r²SCAN+rVV10//rev-vdW-DF2 predicts that the reaction TiCpCl3(g) + 7/2 SiH3N(CH3)2(g) → TiSi2(s) + CpH(g) + 7/2 CH3NCH2(g) + 3/2 SiCl2(g) + 13/2 H2(g) (remark: this method missed its lab check, putting depositions too far uphill) has a reaction energy (electronic) of 9.01 eV, a reaction free energy at 200 °C with each gas at 1 bar of 3.25 eV, a reaction free energy at 300 °C with each gas at 1 bar of 2.23 eV and a reaction free energy at 400 °C with each gas at 1 bar of 1.20 eV.

RPBE//rev-vdW-DF2 gives the reaction Ni(dmap)2(g) + 2 Al(C2H5)3(g) → Ni(s) + 2 Al(C2H5)2(dmap)(g) + 2 C2H4(g) + H2(g) (dmap: 1-dimethylamino-2-propoxide) (remark: this method missed its lab check, putting depositions too far uphill) a reaction energy (electronic) of -2.09 eV, a reaction free energy at 200 °C with each gas at 1 bar of -3.42 eV, a reaction free energy at 300 °C with each gas at 1 bar of -3.65 eV and a reaction free energy at 400 °C with each gas at 1 bar of -3.88 eV.

rev-vdW-DF2 predicts that the reaction Ti(N(CH3)2)4(g) + 9/4 [AlH(CH3)2]2(g) → Al3Ti(s) + 3/2 Al(CH3)3(g) + 4 CH3NCH2(g) + 2 H2(g) + 9/2 CH4(g) (remark: this method missed its lab check, putting depositions too far uphill) has a reaction energy (electronic) of 3.45 eV, a reaction free energy at 200 °C with each gas at 1 bar of -2.35 eV, a reaction free energy at 300 °C with each gas at 1 bar of -3.45 eV and a reaction free energy at 400 °C with each gas at 1 bar of -4.55 eV.

rev-vdW-DF2 predicts that PtF₆(g) + 3 H₂O(g) -> Pt(s) + 3/2 O₂(g) + 6 HF(g) (remark: this method missed its lab check, putting depositions too far uphill) has a reaction energy (electronic) of -1.30 eV, a reaction free energy at 200 °C with each gas at 1 bar of -3.74 eV, a reaction free energy at 300 °C with each gas at 1 bar of -4.21 eV and a reaction free energy at 400 °C with each gas at 1 bar of -4.68 eV.

r²SCAN+rVV10//rev-vdW-DF2 gives the reaction 23 Mo2N(s) + Mo(C6H6)2(g) → 12 Mo2C(s) + 23 MoN(s) + 6 H2(g) (remark: this method missed its lab check, putting depositions too far uphill) a reaction energy (electronic) of -8.81 eV, a reaction free energy at 200 °C with each gas at 1 bar of -11.66 eV, a reaction free energy at 300 °C with each gas at 1 bar of -11.96 eV and a reaction free energy at 400 °C with each gas at 1 bar of -12.25 eV.

r²SCAN+rVV10//rev-vdW-DF2 gives the reaction Co(iPr-amd)2(g) + 3 SiH2I2(g) → CoSi2(s) + 2 HiPr-amd(g) + SiI2(g) + 4 HI(g) (HiPr-amd: N,N'-diisopropylacetamidine, iPr-amd: N,N'-diisopropylacetamidinate) (remark: this method missed its lab check, putting depositions too far uphill) a reaction energy (electronic) of 1.40 eV, a reaction free energy at 200 °C with each gas at 1 bar of -0.67 eV, a reaction free energy at 300 °C with each gas at 1 bar of -1.08 eV and a reaction free energy at 400 °C with each gas at 1 bar of -1.50 eV.

rev-vdW-DF2 gives the conversion of MoCl₅(g) + 5/3 Al(CH₃)₃(g) into Mo(s) + 5/3 AlCl₃(g) + 5/2 C₂H₆(g) (remark: this method missed its lab check, putting depositions too far uphill) a reaction energy (electronic) of -5.90 eV, a reaction free energy at 200 °C with each gas at 1 bar of -6.10 eV, a reaction free energy at 300 °C with each gas at 1 bar of -6.18 eV and a reaction free energy at 400 °C with each gas at 1 bar of -6.24 eV.

rev-vdW-DF2 gives the formation of solid tungsten from WCl₅(g) and 5/6 (CH₃)₃CNH₂(g) with evolution of 5/6 CH₃CCH(g), 5/6 HCN(g) and 5 HCl(g) (remark: this method missed its lab check, putting depositions too far uphill) a reaction energy (electronic) of 5.24 eV, a reaction free energy at 200 °C with each gas at 1 bar of 1.33 eV, a reaction free energy at 300 °C with each gas at 1 bar of 0.66 eV and a reaction free energy at 400 °C with each gas at 1 bar of -0.03 eV.

optB88-vdW//rev-vdW-DF2 predicts that the reaction Cu(acac)2(g) + SiH(CH3)3(g) → Cu(s) + Si(CH3)3(OC(CH3)(CHC(CH3)(O)))(g) + Hacac(g) (Hacac: acetylacetone (enol), acac: acetylacetonate) (remark: this method missed its lab check, putting depositions too far uphill) has a reaction energy (electronic) of -1.44 eV, a reaction free energy at 200 °C with each gas at 1 bar of -1.48 eV, a reaction free energy at 300 °C with each gas at 1 bar of -1.50 eV and a reaction free energy at 400 °C with each gas at 1 bar of -1.53 eV.

r²SCAN+rVV10//rev-vdW-DF2 gives the reaction Ru(acac)3(g) + BH3(g) → Ru(s) + BH2OC(CH3)(CHC(CH3)(O))(g) + 1/5 CHCCHCO(g) + 2.433 CH3CHCH2(g) + 19/10 CO2(g) (acac: acetylacetonate) (remark: this method missed its lab check, putting depositions too far uphill) a reaction energy (electronic) of -0.64 eV, a reaction free energy at 200 °C with each gas at 1 bar of -3.56 eV, a reaction free energy at 300 °C with each gas at 1 bar of -4.14 eV and a reaction free energy at 400 °C with each gas at 1 bar of -4.71 eV.

optB88-vdW//rev-vdW-DF2 gives the reaction 13/5 Ti5Si3(s) + SiH4(g) → 11/5 Ti5Si4(s) + 2 TiH2(s) (remark: not checked against measurements) a reaction energy (electronic) of -3.02 eV, a reaction free energy at 200 °C with each gas at 1 bar of -1.95 eV, a reaction free energy at 300 °C with each gas at 1 bar of -1.75 eV and a reaction free energy at 400 °C with each gas at 1 bar of -1.54 eV.

r²SCAN+rVV10//rev-vdW-DF2 gives the reaction TaH3Cp2(g) + 2/3 Si3H8(g) → TaSi2(s) + 2 CpH(g) + 19/6 H2(g) (remark: this method missed its lab check, putting depositions too far uphill) a reaction energy (electronic) of -0.54 eV, a reaction free energy at 200 °C with each gas at 1 bar of -2.61 eV, a reaction free energy at 300 °C with each gas at 1 bar of -3.03 eV and a reaction free energy at 400 °C with each gas at 1 bar of -3.45 eV.

rev-vdW-DF2 predicts that the reaction Ni(EtCp)2(g) → Ni(s) + 19/2 C(s) + 9/2 CH4(g) (remark: this method missed its lab check, putting depositions too far uphill) has a reaction energy (electronic) of -5.77 eV, a reaction free energy at 200 °C with each gas at 1 bar of -7.82 eV, a reaction free energy at 300 °C with each gas at 1 bar of -8.19 eV and a reaction free energy at 400 °C with each gas at 1 bar of -8.54 eV.

r²SCAN+rVV10//rev-vdW-DF2 predicts that the reaction 5/3 Ni2Al3(s) + NiCl2(g) → 2/3 AlCl3(s) + 13/3 NiAl(s) (remark: this method missed its lab check, putting depositions too far uphill) has a reaction energy (electronic) of -4.65 eV, a reaction free energy at 200 °C with each gas at 1 bar of -3.72 eV, a reaction free energy at 300 °C with each gas at 1 bar of -3.53 eV and a reaction free energy at 400 °C with each gas at 1 bar of -3.35 eV.

r²SCAN+rVV10//rev-vdW-DF2 gives the reaction of RhH(PF₃)₄(g) with 1/2 O₃(g) to give Rh(s), 4 PF₃(g), 1/2 O₂(g) and 1/2 H₂O(g) (remark: this method missed its lab check, putting depositions too far uphill) a reaction energy (electronic) of 0.64 eV, a reaction free energy at 200 °C with each gas at 1 bar of -2.14 eV, a reaction free energy at 300 °C with each gas at 1 bar of -2.68 eV and a reaction free energy at 400 °C with each gas at 1 bar of -3.21 eV.

optB88-vdW//rev-vdW-DF2 gives the reaction 1/2 [ScI3]2(g) + 5/2 SiH3CH3(g) → ScSi(s) + 3/2 SiI2(g) + 5/2 H2(g) + 5/2 CH4(g) (remark: this method missed its lab check, putting depositions too far uphill) a reaction energy (electronic) of 2.55 eV, a reaction free energy at 200 °C with each gas at 1 bar of 0.57 eV, a reaction free energy at 300 °C with each gas at 1 bar of 0.17 eV and a reaction free energy at 400 °C with each gas at 1 bar of -0.23 eV.